glassy Ga₂O₃, Ga atom (bonded to 5 O; 3.19 Å from the defect) at an O vacancy (charge +2; the missing O was bonded to 4 Ga; nearest metals Ga at 2.0 Å, Ga at 2.1 Å, Ga at 2.5 Å, Ga at 2.7 Å and Ga at 3.1 Å)
functional: DFT-r2SCAN
remark: such values missed their lab check; a learned potential made the glass
⁷¹Ga quadrupolar coupling constant C_Q: -12.3 MHz
quadrupolar asymmetry: 0.83

Si₂Cl₆* → SiCl₂SiCl₃* + Cl* on Ni/Si-terminated NiSi(111) with 5.2 Cl/nm² preadsorbed, surface cell area 1.16 nm²
functional: r2SCAN+rVV10//rev-vdW-DF2
remark: the same calculation in rev-vdW-DF2 missed its lab check on clean surfaces' barriers; the barrier may be too high, as the path starts above the reactants' lowest state; the layer rearranges into a higher form than its reference, and a lower one may exist; the search may have missed a lower arrangement of the layer
energy barrier for the surface reaction from the adsorbed initial state: 1.64 eV
ETS relative to the gas-phase reactant: 1.13 eV
change in transition-state energy from the clean surface, with both energies relative to the gas: 1.18 eV

bare Ge(111), with adatoms and rest atoms (2×2), etch step PF3(g) → F (on 1 Ge) + PF2 (on 1 Ge) (PF3 breaking its P-F bond), 1.66 nm² surface cell
functional: HSE06-D3(BJ)//r2SCAN+rVV10
remark: not checked against measurements; a lower path may exist
forward barrier from the adsorbed state: 1.14 eV
ETS (relative to separated reactants): 0.75 eV
reverse barrier: 0.99 eV
overall activation energy (maximum energy increase from any state to any subsequent state): 1.14 eV

amorphous InZnO_x (In/Zn = 2/1), O atom (bonded to 3 In and 1 Zn; 3.36 Å from the defect) at interstitial H (charge +1; as a hydroxyl; nearest metals Zn at 2.5 Å, In at 2.6 Å, In at 2.6 Å, Zn at 2.7 Å and In at 2.8 Å)
functional: HSE06 on r2SCAN geometries
remark: such values missed their lab check; a learned potential made the glass
C_Q (e²qQ/h) of ¹⁷O: -1.81 MHz

C on Si's site near the interface of nitrided SiO2 on the polar faces of 4H-SiC, 0.9 Å into the amorphous SiO2 from interface 2, the C face, (000-1), of 4H-SiC against nitrided SiO2, at a site bonded to 1 C + 3 O
functional: TASK
remark: one site in one model; one charge is only metastable; includes a wider rearrangement of the stack; not converged with the cell's size; the same calculation in HSE06 missed its lab check
(+2/0) charge transition level above the VBM of 4H-SiC: -1.05 eV

amorphous GaZnO_x (Ga/Zn = 2/1), O atom (bonded to 3 Ga; 3.01 Å from the defect) at an O vacancy (charge 0; the missing O was bonded to 2 Ga and 1 Zn; nearest metals Ga at 1.5 Å, Ga at 1.5 Å, Zn at 2.3 Å, Ga at 2.9 Å and Ga at 3.3 Å)
functional: DFT-r2SCAN
remark: such values missed their lab check; a learned potential made the glass
C_Q (e²qQ/h) of ¹⁷O: 5.77 MHz
quadrupolar asymmetry: 0.27

cubic BAs [F-43m], Mo on B's site, neutral, 1 unpaired electron
functional: DFT-HSE06
remark: rough, as its electronic state depends on the k-points
separation between the molybdenum atom and each of its 4 nearest arsenic atoms: 2.33 Å
k_stretch(Mo–As) for the 4 nearest As atoms: 16.9 eV/Å²

Fe(C₂O₄)₂(H₂O)₂²⁻ (aq), octahedral, quintet, ligand bound by 4 carboxyl O; ligand, in any protonation state: oxalate
functional: ωB97M-V/SMD//B3LYP-D4 with no outer waters
q_IAO(Fe): 1.40 e
mean intrinsic atomic orbital charge per oxalate ligand: -1.77 e
IAO group charge averaged over the water ligands: 0.07 e
intrinsic atomic orbital (IAO) charge of the most positive hydrogen: 0.429 e
spin population at the Fe center: 3.77